{"formula": "AlAuTe₂", "sg": "P4₂/m", "case": "vacant Au site", "xc": "r2SCAN+rVV10 with HSE06 band edges", "transition level above valence band (+1/0) [eV]": 0.68, "transition level below conduction band (+1/0) [eV]": 1.74, "transition level above valence band (0/-1) [eV]": 0.93, "transition level below conduction band (0/-1) [eV]": 1.49}
{"formula": "baddeleyite (zirconia)", "case": "C–Si defect pair (C_O–Si_Zr)", "xc": "DFT (r2SCAN)", "remark": "the host may rearrange around C_O–Si_Zr(+6); C_O–Si_Zr(+6) may not be converged", "transition level above valence band (+6/+4) [eV]": 1.14}
{"formula": "Mg₂OSe", "sg": "Pmmn", "case": "H at an interstitial site", "xc": "DD-RSH-CAM", "transition level above valence band (+1/-1) [eV]": 2.69, "transition level below conduction band (+1/-1) [eV]": 1.59}
{"formula": "CdMg₂Se₄Zn", "sg": "I-42m", "case": "vacant Zn site", "xc": "DD-RSH-CAM", "remark": "further charges may be stable", "transition level above valence band (-1/-2) [eV]": 1.61, "transition level below conduction band (-1/-2) [eV]": 1.84}
{"formula": "As₂LaP₃", "sg": "P2₁/m", "case": "vacant As site", "xc": "hybrid DFT (HSE06)", "transition level above valence band (0/-1) [eV]": 0.02, "transition level below conduction band (0/-1) [eV]": 0.07}
{"formula": "parawollastonite (calcium metasilicate)", "case": "N dopant on an O site, Wyckoff position 4e at (0.27, 0.12, 0.39)", "xc": "r2SCAN with HSE06 band edges", "transition level above valence band (+1/0) [eV]": 1.23, "transition level below conduction band (+1/0) [eV]": 5.47, "transition level above valence band (0/-1) [eV]": 2.88, "transition level below conduction band (0/-1) [eV]": 3.82}
{"formula": "CuGeLa₃Se₇", "sg": "P6₃", "case": "vacant Ge site", "xc": "hybrid DFT (HSE06)", "remark": "further charges may be stable", "transition level above valence band (-2/-4) [eV]": 1.63, "transition level below conduction band (-2/-4) [eV]": 0.51}
{"formula": "BeCdTe₂", "sg": "I-42d", "case": "Al dopant on a Be site", "xc": "hybrid DFT (HSE06)", "transition level above valence band (+1/-1) [eV]": 2.30, "transition level below conduction band (+1/-1) [eV]": 0.43}